Task: estimate the SevenNet-l3i5 (machine-learned potential) result for BiZr8 (I4/mmm).
Answer: lowest optical phonon frequency at Γ (imaginary shown as negative) 51.00 cm⁻¹

Task: estimate the DFT (PBEsol) result for Ag2AuPt (P-6m2).
Answer: lowest optical phonon frequency at Γ (imaginary shown as negative) 36.24 cm⁻¹

Q: What does PET-MAD-S 1.6+D3(BJ) (machine-learned potential) give for Sr2OPo (P4/nmm)?
A: The lowest optical phonon frequency at Γ (imaginary shown as negative) is 38.47 cm⁻¹.

Q: What does PET-OMAD-S (machine-learned potential) give for BaZrPd2Sb2 (P-3m1)?
A: The lowest optical phonon frequency at Γ (imaginary shown as negative) is 71.24 cm⁻¹.

Q: What does MACE-MPA-0 (machine-learned potential) give for PdPt4Fe (P4/mmm)?
A: The lowest optical phonon frequency at Γ (imaginary shown as negative) is 55.98 cm⁻¹.

Task: estimate the EAM (force field) result for AgMo6 (Fmmm).
Answer: lowest optical phonon frequency at Γ (imaginary shown as negative) 52.77 cm⁻¹

Q: What does SevenNet-0 (machine-learned potential) give for Co2PdNi (P-6m2)?
A: The lowest optical phonon frequency at Γ (imaginary shown as negative) is 52.87 cm⁻¹.

Task: estimate the DFT (PBEsol) result for AgAuLa2Mg4 (Amm2).
Answer: lowest optical phonon frequency at Γ (imaginary shown as negative) 59.41 cm⁻¹

Task: estimate the EAM (force field) result for Ag2Au5 (C2/c).
Answer: lowest optical phonon frequency at Γ (imaginary shown as negative) 52.02 cm⁻¹

Q: What does DFT (PBEsol) give for Ni3PdSc4 (R-3m)?
A: The lowest optical phonon frequency at Γ (imaginary shown as negative) is 79.44 cm⁻¹.

Q: What does PET-MAD-S 1.6+D3(BJ) (machine-learned potential) give for TlNa4I5 (Immm)?
A: The lowest optical phonon frequency at Γ (imaginary shown as negative) is 22.54 cm⁻¹.

Task: estimate the DFT (PBEsol) result for SnAuAs (C2).
Answer: lowest optical phonon frequency at Γ (imaginary shown as negative) 40.05 cm⁻¹

Q: What does DFT (PBEsol) give for Rh5W (Amm2)?
A: The lowest optical phonon frequency at Γ (imaginary shown as negative) is 96.96 cm⁻¹.

Task: estimate the DFT (PBEsol) result for Pt2CaGeSi (P4/nmm).
Answer: lowest optical phonon frequency at Γ (imaginary shown as negative) 53.24 cm⁻¹

Q: What does DFT (PBEsol) give for Au5Y3 (P-62m)?
A: The lowest optical phonon frequency at Γ (imaginary shown as negative) is 31.42 cm⁻¹.

Task: estimate the DFT (PBEsol) result for Pt3Ca4 (R-3m).
Answer: lowest optical phonon frequency at Γ (imaginary shown as negative) 55.90 cm⁻¹

Q: What does DFT (PBEsol) give for CrMoTa2N4 (P-6m2)?
A: The lowest optical phonon frequency at Γ (imaginary shown as negative) is 95.64 cm⁻¹.

Task: estimate the MACE-MPA-0 (machine-learned potential) result for W4VTa (P4/mmm).
Answer: lowest optical phonon frequency at Γ (imaginary shown as negative) 75.89 cm⁻¹

Task: estimate the MEAM (force field) result for Co3Mn (I4/mmm).
Answer: lowest optical phonon frequency at Γ (imaginary shown as negative) 133.5 cm⁻¹

Q: What does MACE-MPA-0 (machine-learned potential) give for Ti4SiBi2 (I4/mcm)?
A: The lowest optical phonon frequency at Γ (imaginary shown as negative) is 69.63 cm⁻¹.

Task: estimate the MACE-MPA-0 (machine-learned potential) result for RbNiInCl6 (P312).
Answer: lowest optical phonon frequency at Γ (imaginary shown as negative) 52.77 cm⁻¹

Task: estimate the r2SCAN meta-GGA result for Fe3Y2Si (P63/mmc) (remark: doubtful).
Answer: lowest optical phonon frequency at Γ (imaginary shown as negative) 94.98 cm⁻¹

Task: estimate the PET-OMat-S+D3(BJ) (machine-learned potential) result for Be2MgTe3 (Cc).
Answer: lowest optical phonon frequency at Γ (imaginary shown as negative) 50.16 cm⁻¹

Q: What does MACE-MPA-0 (machine-learned potential) give for Mo2WNb (F-43m)?
A: The lowest optical phonon frequency at Γ (imaginary shown as negative) is 177.7 cm⁻¹.